First-principles data

At the r²SCAN level, Zr3SiSe (space group Cmcm) (remark: without LO-TO splitting) shows a highest optical phonon frequency at Γ of 350 cm-1.

Experiment gives TiO2 (rutile, P42/mnm) a highest zone-centre phonon of 826 cm⁻¹ (B2g, highest Raman-active mode). At the r²SCAN level, TiO2 (space group Ibam) (remark: without LO-TO splitting) shows a highest optical phonon frequency at Γ of 991 cm-1.

According to LDA, 4H-Ag (space group P63/mmc) (remark: without LO-TO splitting) has a highest optical phonon frequency at Γ of 191 cm-1.

According to PET-OMat-S (machine-learned potential), ScGe2SbS5 (space group Cm) (remark: without LO-TO splitting) has a highest optical phonon frequency at Γ of 293 cm-1.

At the PBEsol level, MgCaScIn (space group F-43m) (remark: without LO-TO splitting) shows a highest optical phonon frequency at Γ of 229 cm-1.

At the PET-OMAD-S (machine-learned potential) level, HfTaAg (space group P4/nmm) (remark: without LO-TO splitting) shows a highest optical phonon frequency at Γ of 164 cm-1.

According to r²SCAN, Zr2MoAu (space group Fm-3m) (+2% biaxial strain in the (001) plane) (remark: without LO-TO splitting) has a highest optical phonon frequency at Γ of 200 cm-1.

At the r²SCAN level, ordered Mg0.8Zn0.2Se (space group R3m) (at 3 GPa) (remark: without LO-TO splitting) shows a highest optical phonon frequency at Γ of 356 cm-1.